Calculated properties

- C$_{5}$Ge$_{2}$Sn (space group No. 160): WC electronic DOS in a window of about ±0.2 eV centered on the Fermi energy 0.088 states/eV per atom
- Al$_{3}$Ca$_{3}$CuSi$_{2}$ (space group No. 189): SCAN electronic DOS in a window of about ±0.2 eV centered on the Fermi energy 0.216 states/eV per atom
- Mg2AgAl (space group P63/mmc), on the lattice of Mg2PdAl: optB88-vdW electronic DOS in a window of about ±0.2 eV centered on the Fermi energy 0.277 states/eV per atom
- As$_{2}$CoPd$_{2}$Rh (space group No. 115): PBEsol+SOC electronic DOS in a window of about ±0.2 eV centered on the Fermi energy 0.177 states/eV per atom
- HfY$_{3}$Zn$_{4}$ (space group No. 123): GGA-PBEsol electronic DOS in a window of about ±0.2 eV centered on the Fermi energy 0.986 states/eV per atom, G$_{H}$ 35.96 GPa, modulus of elasticity (Hill average) 93.44 GPa, second-order elastic constant C$_{11}$ 102.0 GPa, second-order elastic constant C$_{12}$ 65.24 GPa, second-order elastic constant C$_{13}$ 63.77 GPa
- AlAu$_{3}$Zn$_{2}$ (space group No. 65), at 10 GPa: LDA electronic DOS in a window of about ±0.2 eV centered on the Fermi energy 0.207 states/eV per atom
- RuCu (space group Pmma): AM05 (remark: doubtful) electronic DOS in a window of about ±0.2 eV centered on the Fermi energy 0.948 states/eV per atom, average v$_{F}$ 2.973 10⁵ m/s
- Cu$_{2}$MgSi$_{2}$Sr (space group No. 164), keeping the SrMgPt$_{2}$Si$_{2}$ lattice: HSE06 electronic DOS in a window of about ±0.2 eV centered on the Fermi energy 0.352 states/eV per atom